initially bare amorphous HfO2 surface with O replaced by 2 Cl (7.5 per nm²), recoil ejection of HfCl4 from the surface, kick along the outward normal to the group HfCl4 as a whole with ligands that it shared with its neighbours, which has 2 Hf-Cl and 1 Cl-Hf bonds to the surface and whose Hf lies 1.39 Å below the highest atom, 1.19 nm² cell at 0 K, one trajectory after a recoil of 5.693 eV
functional: r²SCAN molecular dynamics
remark: a learned potential made the glass
m(HfCl4) within the atomic spheres at t = 251.04 fs: 0.00 μ_B
m(HfCl4) within the atomic spheres at t = 299.03 fs: 0.00 μ_B
m(HfCl4) within the atomic spheres at t = 353.03 fs: 0.00 μ_B
m(HfCl4) within the atomic spheres at t = 410.03 fs: 0.00 μ_B
m(HfCl4) within the atomic spheres at t = 470.03 fs: 0.00 μ_B
m(HfCl4) within the atomic spheres at t = 536.03 fs: 0.00 μ_B